DFT results

Q: What does r²SCAN give for Ru4AlGe3 (P4/mmm)?
A: The electrons per atom (filled shells, Ge 4p) is 2.5 and the band centre from the Fermi level (filled shells, Ge 4p) is -4.75 eV.

Task: estimate the r²SCAN result for Mg₃Ag₃Sn (P6₃/m, no. 176).
Answer: electrons per atom (filled shells, Ag 4d) 9.9, band centre from the Fermi level (filled shells, Ag 4d) -5.21 eV, electrons per atom (filled shells, Sn 5s) 1.8, band centre from the Fermi level (filled shells, Sn 5s) -7.77 eV, electrons per atom (filled shells, Sn 5p) 4.0 and band centre from the Fermi level (filled shells, Sn 5p) -3.15 eV

Task: estimate the r²SCAN result for Sc₃Ru₃GeAs₂ (P-62m, no. 189).
Answer: electrons per atom (filled shells, Sc 3d) 1.9, band centre from the Fermi level (filled shells, Sc 3d) -2.61 eV, electrons per atom (filled shells, Ru 4d) 7.5, band centre from the Fermi level (filled shells, Ru 4d) -2.39 eV, electrons per atom (filled shells, Ge 4s) 1.3 and band centre from the Fermi level (filled shells, Ge 4s) -9.97 eV

Q: What does r²SCAN give for NaCuHf₂Se₅ (Cmcm, no. 63)?
A: The electrons per atom (filled shells, Cu 3d) is 9.7, the band centre from the valence band top (filled shells, Cu 3d) is -2.57 eV, the electrons per atom (filled shells, Hf 5d) is 2.7, the electrons per atom (filled shells, Se 4p) is 4.7 and the band centre from the valence band top (filled shells, Se 4p) is -3.02 eV.

Q: What does r2SCAN+U give for Ra₂MnPuO₆ (Fm-3m, no. 225)?
A: The electrons per atom (filled shells, Mn 3d) is 4.8, the band centre from the valence band top (filled shells, Mn 3d) is -4.29 eV, the electrons per atom (filled shells, Pu 6d) is 1.7, the band centre from the valence band top (filled shells, Pu 6d) is -3.82 eV, the electrons per atom (filled shells, Pu 5f) is 4.8 and the band centre from the valence band top (filled shells, Pu 5f) is -1.73 eV.

Q: What does r2SCAN+U+rVV10 give for RbBiNiCl₆ (P312, no. 149)?
A: The electrons per atom (filled shells, Rb 4p) is 6.0, the band centre from the valence band top (filled shells, Rb 4p) is -8.78 eV, the electrons per atom (filled shells, Bi 6s) is 2.0, the band centre from the valence band top (filled shells, Bi 6s) is -8.68 eV, the electrons per atom (filled shells, Bi 6p) is 1.8 and the electrons per atom (filled shells, Ni 3d) is 8.2.

Q: What does r2SCAN+rVV10 give for KBi₄S₆ (Cmcm, no. 63)?
A: The electrons per atom (filled shells, K 3p) is 6.0, the band centre from the Fermi level (filled shells, K 3p) is -14.34 eV, the electrons per atom (filled shells, Bi 6s) is 1.9, the band centre from the Fermi level (filled shells, Bi 6s) is -11.41 eV, the electrons per atom (filled shells, Bi 6p) is 2.3 and the electrons per atom (filled shells, S 3p) is 4.7.

Task: estimate the r²SCAN result for La₃Y₂NpN₆ (C2/m, no. 12).
Answer: electrons per atom (filled shells, Np 6d) 1.7, band centre from the Fermi level (filled shells, Np 6d) -3.17 eV, electrons per atom (filled shells, Np 5f) 3.8, band centre from the Fermi level (filled shells, Np 5f) -1.28 eV, electrons per atom (filled shells, N 2p) 4.0 and band centre from the Fermi level (filled shells, N 2p) -2.79 eV

Task: estimate the r²SCAN result for LiPd₄P₂ (Cmmm, no. 65).
Answer: electrons per atom (filled shells, Pd 4d) 9.3, band centre from the Fermi level (filled shells, Pd 4d) -3.22 eV, electrons per atom (filled shells, P 3p) 3.5 and band centre from the Fermi level (filled shells, P 3p) -5.00 eV

Task: estimate the r²SCAN result for antiperovskite Fe₃PdN.
Answer: electrons per atom (filled shells, Fe 3d) 6.5, band centre from the Fermi level (filled shells, Fe 3d) -3.17 eV, electrons per atom (filled shells, Pd 4d) 9.4, band centre from the Fermi level (filled shells, Pd 4d) -3.40 eV, electrons per atom (filled shells, N 2p) 4.4 and band centre from the Fermi level (filled shells, N 2p) -6.60 eV

Q: What does r2SCAN+rVV10 give for C₁₀H₁₁CdNO₈ (P-1, no. 2)?
A: The electrons per atom (filled shells, C 2p) is 2.5, the band centre from the valence band top (filled shells, C 2p) is -5.33 eV, the electrons per atom (filled shells, O 2p) is 4.8 and the band centre from the valence band top (filled shells, O 2p) is -4.04 eV.

Task: estimate the r2SCAN+rVV10 result for C₁₅H₁₁NS (Cmc2₁, no. 36).
Answer: electrons per atom (filled shells, C 2p) 2.7, band centre from the valence band top (filled shells, C 2p) -5.44 eV, electrons per atom (filled shells, H 1s) 0.6, band centre from the valence band top (filled shells, H 1s) -6.48 eV, electrons per atom (filled shells, N 2p) 2.8 and band centre from the valence band top (filled shells, N 2p) -6.44 eV

Q: What does r²SCAN give for YCu₃Ga₄ (P4/mmm, no. 123)?
A: The electrons per atom (filled shells, Y 4d) is 2.1, the band centre from the Fermi level (filled shells, Y 4d) is -2.35 eV, the electrons per atom (filled shells, Cu 3d) is 9.7, the band centre from the Fermi level (filled shells, Cu 3d) is -3.64 eV, the electrons per atom (filled shells, Ga 4s) is 1.2 and the band centre from the Fermi level (filled shells, Ga 4s) is -6.59 eV.

Task: estimate the r²SCAN result for SbO₂F (Pnna, no. 52).
Answer: electrons per atom (filled shells, Sb 5s) 0.7, band centre from the valence band top (filled shells, Sb 5s) -7.81 eV, electrons per atom (filled shells, Sb 5p) 1.0, band centre from the valence band top (filled shells, Sb 5p) -4.29 eV, electrons per atom (filled shells, O 2p) 4.9 and band centre from the valence band top (filled shells, O 2p) -1.83 eV

Task: estimate the r²SCAN result for TiAuGa (P63/mmc).
Answer: electrons per atom (filled shells, Ga 4p) 2.7 and band centre from the Fermi level (filled shells, Ga 4p) -3.67 eV

Q: What does r2SCAN+rVV10 give for C13H19NO3 (P-1)?
A: The electrons per atom (filled shells, N 2p) is 3.7 and the band centre from the valence band top (filled shells, N 2p) is -5.70 eV.

Task: estimate the r2SCAN+U result for Ac₂CdMnO₆ (C2/m, no. 12).
Answer: electrons per atom (filled shells, Ac 5f) 0.4, band centre from the valence band top (filled shells, Ac 5f) -2.14 eV, electrons per atom (filled shells, O 2p) 4.9 and band centre from the valence band top (filled shells, O 2p) -1.93 eV

Q: What does r²SCAN give for SrNi4Ga8 (I4/mmm)?
A: The electrons per atom (filled shells, Ni 3d) is 8.9, the band centre from the Fermi level (filled shells, Ni 3d) is -2.08 eV, the electrons per atom (filled shells, Ga 4s) is 1.1, the band centre from the Fermi level (filled shells, Ga 4s) is -6.88 eV, the electrons per atom (filled shells, Ga 4p) is 2.3 and the band centre from the Fermi level (filled shells, Ga 4p) is -4.13 eV.

Task: estimate the r²SCAN result for Sc8P3NS4 (R-3m).
Answer: electrons per atom (filled shells, S 3p) 4.8 and band centre from the Fermi level (filled shells, S 3p) -5.05 eV

Task: estimate the r²SCAN result for Hf3NiSi3 (C2/m).
Answer: electrons per atom (filled shells, Hf 5d) 3.3, band centre from the Fermi level (filled shells, Hf 5d) -2.64 eV, electrons per atom (filled shells, Ni 3d) 8.9, band centre from the Fermi level (filled shells, Ni 3d) -2.62 eV, electrons per atom (filled shells, Si 3p) 3.0 and band centre from the Fermi level (filled shells, Si 3p) -3.94 eV

Task: estimate the r2SCAN+rVV10 result for LiHgSnI3 (P21/m).
Answer: electrons per atom (filled shells, Hg 5d) 10, band centre from the valence band top (filled shells, Hg 5d) -5.12 eV, electrons per atom (filled shells, Sn 5s) 2.0, band centre from the valence band top (filled shells, Sn 5s) -5.66 eV, electrons per atom (filled shells, Sn 5p) 1.7 and electrons per atom (filled shells, I 5p) 5.4

Task: estimate the r²SCAN result for Ca₃Cu₂Al₉ (Immm, no. 71).
Answer: electrons per atom (filled shells, Cu 3d) 9.7, band centre from the Fermi level (filled shells, Cu 3d) -3.69 eV, electrons per atom (filled shells, Al 3p) 2.5 and band centre from the Fermi level (filled shells, Al 3p) -2.99 eV

Task: estimate the r2SCAN+rVV10 result for SnNTe (P2₁/c, no. 14).
Answer: electrons per atom (filled shells, Sn 5s) 1.9, band centre from the valence band top (filled shells, Sn 5s) -6.41 eV, electrons per atom (filled shells, Sn 5p) 1.9, band centre from the valence band top (filled shells, Sn 5p) -3.44 eV, electrons per atom (filled shells, N 2p) 3.0 and band centre from the valence band top (filled shells, N 2p) -7.92 eV

Task: estimate the r²SCAN result for Ti10GeBi6 (P-31m).
Answer: electrons per atom (filled shells, Ti 3d) 3.1, band centre from the Fermi level (filled shells, Ti 3d) -1.62 eV, electrons per atom (filled shells, Ge 4s) 1.4, band centre from the Fermi level (filled shells, Ge 4s) -9.17 eV, electrons per atom (filled shells, Ge 4p) 3.2 and band centre from the Fermi level (filled shells, Ge 4p) -3.02 eV

Q: What does r²SCAN give for ordered Ba₀.₇₅Sr₀.₂₅TiO₃ (I4mm, no. 107)?
A: The electrons per atom (filled shells, Ba 5p) is 5.9, the band centre from the valence band top (filled shells, Ba 5p) is -10.21 eV, the electrons per atom (filled shells, Ti 3d) is 2.0, the band centre from the valence band top (filled shells, Ti 3d) is -3.13 eV, the electrons per atom (filled shells, O 2p) is 5.1 and the band centre from the valence band top (filled shells, O 2p) is -2.20 eV.

Q: What does r²SCAN give for Sr₂MgAu₃Ga₄ (P-4m2, no. 115)?
A: The electrons per atom (filled shells, Au 5d) is 9.6, the band centre from the Fermi level (filled shells, Au 5d) is -5.04 eV, the electrons per atom (filled shells, Ga 4s) is 1.5, the band centre from the Fermi level (filled shells, Ga 4s) is -6.22 eV, the electrons per atom (filled shells, Ga 4p) is 2.7 and the band centre from the Fermi level (filled shells, Ga 4p) is -2.57 eV.

Task: estimate the r²SCAN result for Sc₂HfAlN (P4/mmm, no. 123).
Answer: electrons per atom (filled shells, Sc 3d) 1.8, band centre from the Fermi level (filled shells, Sc 3d) -2.35 eV, electrons per atom (filled shells, Hf 5d) 2.9, band centre from the Fermi level (filled shells, Hf 5d) -2.60 eV, electrons per atom (filled shells, Al 3p) 2.6 and band centre from the Fermi level (filled shells, Al 3p) -2.36 eV

Task: estimate the r2SCAN+U result for FeSn₂F₁₁ (Ibam, no. 72).
Answer: electrons per atom (filled shells, Fe 3d) 5.5, band centre from the valence band top (filled shells, Fe 3d) -5.78 eV, electrons per atom (filled shells, Sn 5s) 0.5, band centre from the valence band top (filled shells, Sn 5s) -6.42 eV, electrons per atom (filled shells, Sn 5p) 0.6 and band centre from the valence band top (filled shells, Sn 5p) -3.80 eV

Task: estimate the r²SCAN result for Sn₄(PO₄)₃ (P6₃, no. 173).
Answer: electrons per atom (filled shells, O 2p) 5.0 and band centre from the valence band top (filled shells, O 2p) -3.67 eV

Task: estimate the r²SCAN result for YIr4Ge6 (I-42m).
Answer: electrons per atom (filled shells, Y 4d) 2.0, band centre from the Fermi level (filled shells, Y 4d) -3.87 eV, electrons per atom (filled shells, Ir 5d) 8.0, band centre from the Fermi level (filled shells, Ir 5d) -4.09 eV, electrons per atom (filled shells, Ge 4s) 1.4 and band centre from the Fermi level (filled shells, Ge 4s) -9.73 eV

Task: estimate the r²SCAN result for Na2PdCr2O8 (P-1).
Answer: electrons per atom (filled shells, Pd 4d) 8.4, band centre from the valence band top (filled shells, Pd 4d) -1.59 eV, electrons per atom (filled shells, Cr 3d) 3.9, band centre from the valence band top (filled shells, Cr 3d) -4.49 eV, electrons per atom (filled shells, O 2p) 4.7 and band centre from the valence band top (filled shells, O 2p) -3.13 eV

Task: estimate the r²SCAN result for CsSnSbF6 (P3).
Answer: electrons per atom (filled shells, Cs 5p) 6.0, band centre from the valence band top (filled shells, Cs 5p) -6.54 eV, electrons per atom (filled shells, Sn 5s) 1.7, band centre from the valence band top (filled shells, Sn 5s) -2.74 eV, electrons per atom (filled shells, Sn 5p) 0.9 and band centre from the valence band top (filled shells, Sn 5p) -2.69 eV